DFT results

According to PBEsol ΔSCF on r²SCAN+rVV10 geometries, a Si atom (in C2H6O2Si; bonded to 2 O, and to O of the surface) of the adsorbed product of the step O-Si(nPr)(OMe)2* + H → O-Si(OMe)2* + C3H8 (earlier: Si(nPr)(OMe)3 binds at O-H and loses OMe as MeOH) on α-cristobalite SiO2(101) with 4.9 single silanols per nm² (coverage 0.61 per nm²) (remark: its lab check passed, but had no case like this; the product may have lower forms) has a core-level Si 2p3/2 binding energy (from the vacuum level of the adsorbate-free surface, calibrated to one measured line) of 108.17 eV and a core-level Si 2p3/2 binding-energy shift (relative to the substrate's own line) of -0.23 eV.

According to RPBE//rev-vdW-DF2, the reaction Ru(acac)2(CO)2* → Ru(CH3C(O)CHC(CH2)O)(acac)(CO)2* + H* on Ru(0001) precovered with 7.5 H per nm² (1.59 nm² cell, acac: acetylacetonate) has an energy of the transition state less that on the clean surface, both relative to the gas of 0.46 eV.

At the harmonic transition-state theory on r²SCAN+rVV10//rev-vdW-DF2 level, cyclo[CH2CH2CH2CH2CHCH]* → cyclo[CH2CH2CH2CHCHCH]* + H* on Mo(321) (remark: the same calculation in rev-vdW-DF2 missed its lab check on barriers) shows a log10 of the forward rate constant in s⁻¹ (200 °C) of 10.6, a log10 of the forward rate constant in s⁻¹ (300 °C) of 11.1, a log10 of the forward rate constant in s⁻¹ (400 °C) of 11.4, a log10 of the backward rate constant in s⁻¹ (300 °C, per site at unit coverages) of 2.6 and a log10 of the reaction probability per collision from the gas (300 °C) of 0.0.

At the LDA level, Y-doped layered hexagonal GaN (33.3% of cation sites, layers held flat) (pinned to the wurtzite polymorph's (0001) surface mesh, biaxial in-plane strain of +2%, cation disorder from a single Ga32Y16N48 SQS) (remark: not checked against measurements) shows an energy relative to the wurtzite film of 242.7 meV per formula unit.

According to r²SCAN+rVV10, Si/C co-substituted wurtzite Al0.75Sc0.25N (4.17% of cation sites Si, 4.17% of anion sites C) (fully relaxed, single Al34Sc12Si2C2N46 SQS) has a volume per cation site of 22.42 Å³, a c/a ratio of 1.548 and a mean internal parameter u of 0.3917.

According to HSE06-D3(BJ)//r²SCAN+rVV10, the reaction PH3 → PH2* + H* (with the H going to the surface's O) on a-Al2O3 slab with 7.2 surface OH per nm² (slab cell with a surface area of 1.11 nm²) (remark: not checked against measurements; one patch of a glass that a learned potential made; other bonds change too; the slab has a lower form) has a reaction energy (from the separated reactants to the adsorbed products) of -0.02 eV.

According to HSE06 on r²SCAN geometries, an O atom (bonded to 1 In, 1 Ga and 2 Zn; 3.23 Å from the defect) at interstitial H (charge -1; as H on metal; nearest metals Ga at 1.6 Å, Zn at 1.8 Å, Zn at 2.9 Å, Ga at 3.1 Å and Zn at 3.5 Å) in non-crystalline InGaZnO4 (remark: such values missed their lab check; a learned potential made the glass; usually not the lowest form at this charge; includes a lasting rearrangement of the glass) has a quadrupole coupling C_Q of ¹⁷O of -3.07 MHz.

According to r²SCAN, a 180° domain wall on the (010) plane of Pca2_1 HfO2 (with the tetragonal pattern reversed and the polar layers shifted by half a cell, at -1% biaxial strain across the polar axis) (remark: not checked against measurements; a lower form on the path isn't counted) has a wall energy of 307.5 mJ/m² and a barrier for the whole wall to move one step (with oxygen staying in its cation tetrahedron) of 536.3 mJ/m².